Within DFT-r2SCAN, Er3ONS2 (No. 12) is found to have an Er 5d orbital occupancy per atom of 1.6, an Er 5d-band center vs. VBM (occupied states) of -2.78 eV, an O 2p orbital occupancy per atom of 4.9, an O 2p-band center vs. VBM (occupied states) of -3.02 eV, a N 2p orbital occupancy per atom of 4.1 and a N 2p-band center vs. VBM (occupied states) of -1.01 eV.
Within r²SCAN+rVV10, C7H6N4NiS2 (No. 14) is found to have a H 1s orbital occupancy per atom of 0.6, a H 1s-band center vs. VBM (occupied states) of -6.08 eV, a S 3p orbital occupancy per atom of 4.3 and a S 3p-band center vs. VBM (occupied states) of -2.48 eV.
Within r²SCAN+rVV10, ordered SnTe0.25S0.75 (No. 31) is found to have a Sn 5s orbital occupancy per atom of 1.9, a Sn 5s-band center vs. VBM (occupied states) of -6.11 eV, a Sn 5p orbital occupancy per atom of 1.8, a Te 5s orbital occupancy per atom of 1.8, a Te 5s-band center vs. VBM (occupied states) of -11.56 eV and a Te 5p orbital occupancy per atom of 4.3.
Within r²SCAN+rVV10, C22H34I6N2Pd2 (No. 2) is found to have a C 2p orbital occupancy per atom of 2.8, a C 2p-band center vs. VBM (occupied states) of -5.35 eV, an I 5p orbital occupancy per atom of 5.3 and an I 5p-band center vs. VBM (occupied states) of -1.61 eV.
yttrium ruthenium rhodium boride (YRuRhB2) (No. 119) was studied in DFT-r2SCAN, where its Y 4d orbital occupancy per atom equals 1.8, its centroid of the occupied Y 4d PDOS (E_F = 0) equals -2.93 eV, its Ru 4d orbital occupancy per atom equals 7.3, its centroid of the occupied Ru 4d PDOS (E_F = 0) equals -3.06 eV, its Rh 4d orbital occupancy per atom equals 8.1 and its centroid of the occupied Rh 4d PDOS (E_F = 0) equals -3.60 eV.
C8H4Cu3IN8 (No. 12) was studied in r²SCAN+rVV10, where its Cu 3d orbital occupancy per atom equals 9.7, its Cu 3d-band center vs. VBM (occupied states) equals -1.41 eV, its C 2p orbital occupancy per atom equals 2.5, its C 2p-band center vs. VBM (occupied states) equals -5.92 eV, its N 2p orbital occupancy per atom equals 3.0 and its N 2p-band center vs. VBM (occupied states) equals -5.82 eV.
Within DFT-r2SCAN, intermetallic ScZrCu4Ga2 (No. 187) is found to have a Sc 3d orbital occupancy per atom of 1.9, a centroid of the occupied Sc 3d PDOS (E_F = 0) of -2.10 eV, a Zr 4d orbital occupancy per atom of 3.2, a centroid of the occupied Zr 4d PDOS (E_F = 0) of -2.36 eV, a Cu 3d orbital occupancy per atom of 9.7 and a centroid of the occupied Cu 3d PDOS (E_F = 0) of -3.54 eV.
Within DFT-r2SCAN, intermetallic La5ZnPb3 (No. 193) is found to have a Pb 6s orbital occupancy per atom of 1.5, a centroid of the occupied Pb 6s PDOS (E_F = 0) of -8.25 eV, a Pb 6p orbital occupancy per atom of 2.9 and a centroid of the occupied Pb 6p PDOS (E_F = 0) of -1.45 eV.